DFT results

| Crystal | Symmetry | System | Theory | Remark | Result |
|---|---|---|---|---|---|
| interstitial O at the (112)[1-10] symmetric tilt grain boundary in C11b MoSi2 | - | one solute atom per 0.82 nm² | PBEsol | not checked against measurements | solute-induced change in the work of separation per solute atom in the Rice-Wang model, solute staying where cleavage leaves it (negative = embrittling) -1.81 eV |
| Cu-site Nb in amorphous Cu50Zr50 | - | average over sites | RPBE on r²SCAN geometries | not checked against measurements; a learned potential made the glass | substitution energy with bulk Nb and bulk Cu as reference states 1.02 eV |
| amorphous SiOCN containing 11 atomic percent hydrogen (modeled as Si40O40N18C10H14) | - | reaction Si-O + HBr → Si-Br + H-O of one molecule with one Si-O bond, site-averaged over 3 representative bonds | r²SCAN+rVV10 | this method missed its lab check on reaction energies; the glass is a bond-switching model; many such bonds gave no path; at some sites the attacked bond doesn't fully break | reaction energy relative to the gas-phase molecule and the pristine glass (negative = exothermic) 1.58 eV |
| amorphous In-Ga-Zn oxide (In:Ga:Zn = 3:2:1) | - | O atom (bonded to 2 In and 1 Ga; 3.76 Å from the defect) at interstitial H (charge +1; as a hydroxyl; nearest metals Zn at 2.3 Å, In at 2.4 Å, In at 2.6 Å, In at 2.7 Å and In at 3.5 Å) | r2SCAN | such values missed their lab check; a learned potential made the glass | electric quadrupole coupling constant C_Q of the O-17 nucleus 5.26 MHz; quadrupole asymmetry parameter η 0.44 |
| MgZnO2 | Pmc21 | point defect Sn_Mg, ordered phase of the alloy | DD-RSH-CAM | - | shortest Sn–O bond length, q = +2 1.94 Å; off-centre displacement of the Sn atom at charge +2 0.04 Å; shortest Sn–O bond length, q = +1 2.02 Å; off-centre displacement of the Sn atom at charge +1 0.01 Å; shortest Sn–O bond length, q = 0 2.09 Å; off-centre displacement of the Sn atom at charge 0 0.09 Å |
| hexagonal La2O3 | P-3m1 | point defect C_La, charge +1, at a 4-fold site of O, 4-fold site of O and a 4-fold site of O, C1 symmetry, atom: the defect's C, with 3 O as neighbours | r2SCAN | the structure may be metastable in r2SCAN | highest single-atom vibrational wavenumber with all other atoms frozen 1181 cm-1; Einstein-oscillator wavenumber ν̃_E for one atom vibrating along its second-stiffest axis in an otherwise rigid lattice 1162 cm-1; Einstein-oscillator wavenumber ν̃_E for one atom vibrating along its axis of smallest force constant in an otherwise rigid lattice 750 cm-1 |
| the reaction N2H4* → NH2NH* + H* on Ru(10-15) precovered with 1.2 dmbd per nm² | - | 1.69 nm² cell, dmbd: 2,3-dimethylbutadiene | r²SCAN+rVV10//rev-vdW-DF2 | the same calculation in rev-vdW-DF2 missed its lab check on clean surfaces' barriers | forward activation barrier from the adsorbed reactant 0.68 eV; Ea,rev (from separately adsorbed products) 1.29 eV |
| H-covered Au(100) at a coverage of 0.7 H atoms/nm², starting from the clean surface | - | surface area of 1.34 nm² per cell | r²SCAN+rVV10 | from a provisional projection | ICOHP(H-Au), mean for added H bonded to 2 Au -2.06 eV; ICOBI_avg (H–Au) for added H with 2 H–Au bonds 0.29 |
| Re diffusion along the coincidence interface of Rh(111) with Al-terminated α-Al2O3(0001) | - | matched at 3:1 surface cells, rotated by 30°, Al2O3 strained by -2.2% and -2.2% | r2SCAN | this method missed its lab check; an idealized interface; the cell's two interfaces act on each other across the thin layer | energy barrier for migration along [-101] of the pair formed by Re on a Rh site and a Rh vacancy 3.13 eV; energy barrier for migration along [1-21] of the pair formed by Re on a Rh site and a Rh vacancy 3.13 eV |
| tetragonal (P42/nmc) Hf0.5Zr0.5O2 with Al on 6.25% of the cation sites and Ta on 6.25% of the cation sites | - | clamped to the polar phase's (001) plane at -2% biaxial strain, in its own lowest orientation, one quasi-random Hf14Zr14Al2Ta2O64 cell | PBEsol | the same calculation in r2SCAN+rVV10 missed its lab check; the tetragonal cell is distorted, and is tetragonal only on average | relative energy with respect to the ferroelectric Pca2_1 film 12.9 meV per formula unit |
| perovskite-phase SrZrO3 with 1 zirconium substituted for strontium and 1 strontium vacancy for every 8 formula units | - | minimum-energy arrangement among those tried, cell and ions relaxed to zero stress, Pmm2 | r²SCAN+rVV10 | not checked against measurements | effective CN of Zr atoms 5.8; largest deviation of Zr from its ideal lattice site 0.58 Å; largest deviation of O from its ideal lattice site 0.76 Å |
| amorphous Ga-Zn-O with Ga:Zn = 1:5 | - | O atom (neighbours Ga at 1.84 Å (which has 4 O), Zn at 1.98 Å (4 O), Zn at 2.06 Å (4 O), Zn at 2.09 Å (4 O); 3.83 Å from the defect) at interstitial H (charge -1; as H on metal; nearest metals Zn at 1.6 Å, Zn at 1.7 Å, Ga at 3.3 Å, Zn at 3.4 Å and Zn at 3.5 Å) | HSE06 on r²SCAN geometries | such values missed their lab check; a learned potential made the glass; usually not the lowest form at this charge; includes a lasting rearrangement of the glass | electric quadrupole coupling constant C_Q of the O-17 nucleus -2.97 MHz; quadrupole asymmetry parameter η 0.56 |
| a Si dangling bond (backed by two Si and one O) near the interface of Al2O3 on Si(001) | - | 0.6 Å into the Si from interface 2, the lower (001) face of Si against Al2O3, total charge 0, reaction: Si-H + HF → Si-F + H2 | HISS | one path at one site in one model; not checked against measurements | forward activation energy 0.54 eV; reverse barrier 1.62 eV; total-energy change from initial to final state -1.08 eV |
| threefold-coordinated Ga with a dangling bond, bonded to two As and one O, near the interface of Al2O3 on the cation-terminated In0.5Ga0.5As(001) surface | - | 0.5 Å into the In0.5Ga0.5As from interface 2, the lower cation-terminated (001) face of In0.5Ga0.5As against Al2O3, total charge 0, reaction: Ga-F + H2O → Ga-OH + HF | r2SCAN | one path at one site in one model; an end point may not be fully relaxed; more than one step, with one saddle converged; the path dips below its start; not checked against measurements | forward activation energy 0.48 eV |
| ZnSe | - | (H_i + Va_Se) complex, lowest formation energy configuration for each q | HSE06 | not checked against measurements | ΔV_rel (q = -1, EF = EV) -16.9 Å³; relaxation volume for q = -1, EF at the CBM -28.5 Å³; minimum dE_f/dε over defect orientations for biaxial tensile strain in the (001) plane, q = -1, EF at the VBM 6 meV/%; (dE_f/dε_∥)_max over orientations, (001) biaxial strain, tension positive, q = -1, EF = E_VBM 155 meV/%; strain derivative of the defect formation energy for uniaxial stress along [110] (tensile strain positive), charge state -1, EF at the VBM, minimum over defect orientations 3 meV/%; maximum strain derivative of the defect formation energy over orientations, uniaxial tension along [110], charge state -1, Fermi level at the VBM 81 meV/% |
| V_O defect in amorphous In-Ga-Zn oxide, In/Ga/Zn = 1/4/1 | - | sample #5, 174 atoms | HISS + transition-state theory with r²SCAN prefactors | a learned potential made the glass; not checked against measurements | common logarithm of the defect's effective diffusion coefficient in cm² s⁻¹, 100 °C, EF = EC, trapping at charge 0 included -35.9; common logarithm of the defect's effective diffusion coefficient in cm² s⁻¹, 200 °C, EF = EC, trapping at charge 0 included -28.3; common logarithm of the defect's effective diffusion coefficient in cm² s⁻¹, 300 °C, EF = EC, trapping at charge 0 included -23.4; common logarithm of the defect's effective diffusion coefficient in cm² s⁻¹, 400 °C, EF = EC, trapping at charge 0 included -19.9 |